First-principles data

hydroxylated monoclinic ZrO2(-111), with 2.3 terminal OH, 2.3 bridging OH and 2.3 H2O per nm², reaction O-H* + InMe3 → O-InMe2* + CH4 (first ligand exchange), 1.33 nm² cell; r2SCAN+rVV10 (remark: other bonds change too); zero-point correction to the activation barrier (from the adsorbed state): -0.12 eV; zero-point correction to the adsorption energy before reaction: 0.06 eV
clean AlN (10-10) facet, reaction N2H4(g) → NH2* + NH2* (dissociative adsorption; NH2 goes to the Al atom and NH2 to the N atom) at two bonded surface atoms (bare Al and bare N), periodic surface cell, 1.23 nm²; r2SCAN+rVV10; zero-point correction to the activation barrier (from the adsorbed state): -0.19 eV; zero-point correction to the transition-state energy (relative to the separated reactants): -0.11 eV; zero-point correction to the adsorption energy before reaction: 0.08 eV
bare InAs film surface, (110) orientation, reaction H2O → OH* + H* (dissociative adsorption), periodic surface cell, 1.57 nm²; r2SCAN+rVV10; zero-point correction to the activation barrier (from the adsorbed state): -0.18 eV; zero-point correction to the transition-state energy (relative to the separated reactants): -0.09 eV; zero-point correction to the adsorption energy before reaction: 0.09 eV; zero-point correction to the reaction energy (from the separated reactants to the product): -0.04 eV
otherwise bare InN(11-20), reaction H2(g) + C2H5* → H* + C2H6(g) (exchange with a surface group; the molecule's H atom bonds to the surface group's C atom, and the rest of the molecule stays on the surface) at a surface In atom, H on an adjacent N, 1.40 nm² surface cell; r2SCAN+rVV10; zero-point correction to the activation barrier (from the adsorbed state): -0.01 eV; zero-point correction to the transition-state energy (relative to the separated reactants): 0.08 eV; zero-point correction to the adsorption energy before reaction: 0.09 eV; zero-point correction to the reaction energy (from the separated reactants to the separated products): 0.17 eV